Simulation summary

| Crystal | Space group | System | Theory | Result |
|---|---|---|---|---|
| orthorhombic NbWMo6 | Pmmm, orthorhombic | +1.2% uniaxial strain along [100] | MACE-MPA-0 (machine-learned potential) | E(ε) − E(0) 3.095 meV per atom; tension-positive uniaxial stress 5.141 GPa |
| cubic RuSi2 | Fm-3m, cubic | - | PBEsol | electronic DOS g(E_F) 0.854 states/eV per atom |
| orthorhombic Hf2ZrSiSe8 | Amm2, orthorhombic | - | PBE+D3(BJ) | atomic volume 24.7 Å^3/atom |
| BaSrZr2O6 | Fm-3m | at 16 GPa | PBE | atomic volume 13.6 Å^3/atom |
| triclinic Ga4PAs2Sb | P1, triclinic | P1 order with 80% unlike pairs | HSE06+D3(BJ) | calculated electronic band gap 1.18 eV |
| trigonal ordered Cd0.5Zn0.5Te | P3m1, trigonal | - | r2SCAN | calculated electronic band gap 1.32 eV |
| GaAl2NP2 | P3m1 | - | PET-MAD-S 1.6 (machine-learned potential) | atomic volume 16.9 Å^3/atom |
| hexagonal ordered W0.5Mo0.5N | P6_3/mmc, hexagonal | - | PBEsol | atomic volume 9.9 Å^3/atom |